Computed values

Calculations on PbSiGe$_2$ [Cm] with PET-OMat-S (machine-learned potential) yield a Hill shear modulus of 28.52 GPa and an isotropic Young's modulus in the Voigt–Reuss–Hill (VRH) scheme of 71.62 GPa.

Calculations on a sheet of Pb2SSe (+1% biaxial strain in its plane) with HSE06 yield a calculated band gap of 1.9 eV.

Calculations on ordered GaAs$_{0.8}$Sb$_{0.2}$ [Cm] (+3% [010] uniaxial strain, lateral dimensions fixed) with PET-OMat-S (machine-learned potential) yield a strain energy of 7.156 meV/atom and an applied uniaxial stress (σ > 0 for tension) of 2.994 GPa.

With GFN1-xTB (tight binding), we obtain for B6N5Sb [P-62m] an atomic volume of 10 A^3/atom.

Calculations on AuAg$_3$ [Pmmn] (uniaxial strain ε = -1.2% along [010]) with PBEsol yield an atomic volume of 17 A^3/atom.

Calculations on Ba$_2$Sn [Pnma] (uniaxial strain ε = +3% along [001]) with RPBE yield an atomic volume of 47 A^3/atom.

With SevenNet-l3i5 (machine-learned potential), we obtain for ordered Mo$_{0.5}$W$_{0.5}$N [P3m1] an atomic volume of 10 A^3/atom.

With HSEsol, we obtain for Ti3Al [P63/mmc] (+1.2% shear strain between [0001] and [1-100]) a calculated band gap of 0.0 eV. Experiment gives unstrained Ti3Al (P63/mmc) a band gap of 0 eV (metallic, no gap).